DFT results

Formula & System & Functional & Remark & Result \\
\hline
titanium on Al sites in the Al$_{3}$Sc(111) / N-terminated TiN(111) coincidence interface & area per solute 0.87 nm², supercell with 1:4 surface cells, rotation angle 0°, in-plane strains in TiN of -3.4% and -3.4% & RPBE & the same calculation in r2SCAN missed its lab check; an idealized interface, with no sites tried inside the TiN; the conductor would break within itself first & solute-induced change in the work of separation per solute atom in the Rice-Wang model, solute on the TiN side after fracture (negative = embrittling) -1.96 eV \\
β-Si$_{3}$N$_{4}$(0001) surface terminated with 6.0 NH$_{2}$ and 6.0 NH per nm² & band of the Si-N stretch of NH2 bonded to Si (mixed with the motion of the slab's own bonds; rock of NH2 bonded to Si; 7 modes per cell) at the reacting site after the step N-MoF5* + N2H4 → N-MoF4(NHNH2)* + HF (earlier: MoF6 binds at N-H and loses F as HF; one surface proton had also moved), in-plane cell area of 1.5 nm² & rev-vdW-DF2 & not checked against measurements; the product may have lower forms & out-of-plane IR intensity per cell 89 km/mol \\
interstitial Ge atom in sp²-bonded a-BN & net charge +2, mean of per-cell minimum-energy sites & r²SCAN & this method missed its lab check; the glass is a bond-switching model & distance from Ge to its nearest neighbor 1.89 Å \\
amorphous oxide of In and Zn in the atomic ratio 2:1 & O atom (bonded to 2 In and 1 Zn; 3.03 Å from the defect) at interstitial H (charge -1; as H on metal; nearest metals Zn at 1.6 Å, Zn at 2.4 Å, In at 2.7 Å, In at 3.3 Å and In at 3.4 Å) & r²SCAN & not checked against measurements; a learned potential made the glass; usually not the lowest form at this charge; without the cell's charged background, about 0.2 eV higher per unit of positive charge; with the core hole its sign may differ & initial-state chemical shift of the O 1s binding energy from its mean in the defect-free film -0.49 eV; change in the atom's initial-state O 1s binding energy on introducing the defect -0.27 eV \\